Simulation summary

Task: estimate the r2SCAN result for Sr₂BN₂Br (R3̄m).
Answer: formation energy from the elements -1.61 eV atom⁻¹

Task: estimate the HSE06+D3 result for Cu₂BeI₄ (I4̄).
Answer: formation energy from the elements -0.42 eV atom⁻¹

Task: estimate the r2SCAN+D3 result for bromine (Pm3̄m).
Answer: formation energy from the elements 0.50 eV atom⁻¹

Task: estimate the r2SCAN result for HfNiPdZn (P4/nmm).
Answer: volume 14.8 Å³ per atom

Task: estimate the PBE result for MnFeP₄ (P2₁2₁2).
Answer: magnetic moment 0.17 μ_B/atom

Task: estimate the r2SCAN result for Ca₃ZnS₃Br₂ (P3m1).
Answer: formation energy from the elements -1.97 eV atom⁻¹

Task: estimate the r2SCAN+rVV10 result for Tl₂HgSiTe₄ (P4/nbm).
Answer: shear modulus μ 13 GPa and tensile modulus 33 GPa

Q: What does HSE06 give for Pb₆Te₅I₂ (P1̄)?
A: The theoretical Eg is 1.48 eV.